Computed values

At the DFT (r2SCAN) level, an O atom (bonded to 2 In, 1 Ga and 1 Zn; 3.92 Å from the defect) at interstitial H (charge +1; as a hydroxyl; nearest metals In at 2.4 Å, Zn at 2.5 Å, Zn at 2.6 Å, In at 2.6 Å and Ga at 2.7 Å) in a-InGaZnO$_4$ (remark: not checked against measurements; a learned potential made the glass; without the cell's charged background, about 0.2 eV higher per unit of positive charge; with the core hole its sign may differ) shows an O 1s binding energy shift without final-state effects, relative to the O average in the defect-free film of 0.34 eV and an O 1s BE shift (initial state only, same atom, defective minus pristine) of 0.11 eV.
According to r2SCAN+rVV10, a free-standing (110) slab of polar orthorhombic (Pca21) HfO$_2$ with 8 cation layers (polar c axis, -3% in-plane biaxial strain, unpassivated) (remark: not checked against measurements; it may have no barrier to the lower form; only metastable; the k-mesh can miss a band edge) has an electron affinity measured from the bulk E$_C$ to the mean of the two surface vacuum levels of 1.14 eV.
At the PBE0-D3(BJ) level, gaseous Co(dmp)3 (dmp: 3-dimethylaminopropyl) (remark: a ground state's spin is unsure) shows a shortest Co–C bond distance between the central atom and a ligand of 1.920 Å, an upper end of the range of central Co to ligand C distances of 1.932 Å, a shortest Co–N bond distance between the central atom and a ligand of 2.423 Å, an upper end of the range of central Co to ligand N distances of 2.489 Å, an IAO net atomic charge on the central cobalt atom of 0.82 e and a Q$_{Bader}$ of the central Co of 0.84 e.
At the r2SCAN+rVV10 level, rock salt Ga0.75Sc0.25N with Lu on 16.7% of the cation sites (stress-free, one quasi-random Ga28Sc12Lu8N48 cell) (remark: not checked against measurements) shows an a-axis lattice parameter of 4.394 Å.